Within DFT-PBE, the (110) face of orthorhombic Pb4 Pt1 Rh1 (Cmme) (5.1 Å thick layer) is found to have a mean distance to the nearest neighbour of 2.747 Å, a distance between the film's outermost nuclei of 4.163 Å and a shortest distance between two atoms of 2.619 Å.
Within DFT-PBE, rhombohedral Al1 Li1 S2 (R3m) is found to have a volume of 20 Å³/atom.
Within DFT-r2SCAN, an atomically thin sheet of rhombohedral Ge1 Sb2 Te4 (R3m) (layer number N = 1) (remark: doubtful) is found to have an electron affinity of 4.7 eV.
Within rev-vdW-DF2, an atomically thin sheet of orthorhombic Al1 Cl2 Cr1 O2 (Pmm2) (layer number N = 1) is found to have a cleavage energy of 0.2 J/m2.
Within r²SCAN+rVV10, triclinic ordered Sn0.5Ge0.5Bi2Te4 (P-1) is found to have a lattice constant a of 4.372 Å, a lattice constant b of 7.582 Å and a lattice constant c of 14.31 Å.
Within DFT-PBE, the (010) surface of ZrPtSi (Pnma) (7.8 Å film) is found to have a surface energy of 2.3 J/m2.
Within PBE+D3(BJ), an atomically thin sheet of hexagonal Bi1 Cl1 Te1 (P63mc) (layer number N = 1) (remark: doubtful) is found to have an ionization energy of 5.8 eV.
Within BLYP, hexagonal ordered W0.5Mo0.5C (P-6m2) (remark: doubtful: it includes the strain energy of another functional's geometry) is found to have a formation energy of -0.2 eV/atom.